First-principles data

GeCrTe3, 2D sheet, isotropic in-plane strain of +3.2%; DFT-PBEsol; mean distance to the nearest neighbour: 2.611 Å; height between the outermost atoms: 3.280 Å; shortest distance from Cr to its first shell of neighbours: 2.757 Å; longest distance from Cr to its first shell of neighbours: 2.757 Å
CuPt-ordered Ga2PAs; SCAN; volume: 21.6 Å³ per atom
NiCoMn2 (#123); DFT (r2SCAN); volume: 12.0 Å³ per atom
TaNbC2 (Cm); DFT-PBE; lattice constant a: 10.51 Å; lattice constant b: 3.172 Å; lattice constant c: 8.944 Å; density: 10.99 g/cm³; mean distance to the nearest neighbour: 2.229 Å; β of the conventional cell: 115.2 °
PbSi2N4 (#11); GFN1-xTB (tight binding) (remark: without LO-TO splitting); top optical phonon: 930 cm⁻¹
Ti2VHfO8 (#65); DFT-PBEsol; longest distance from O to its first shell of neighbours: 2.062 Å
Zr3HfC4 (#12), +1.5% equibiaxial strain in (010); RPBE; volume: 13.4 Å³ per atom
MoW2NbSe8 (#187); GFN1-xTB (tight binding); volume: 18.8 Å³ per atom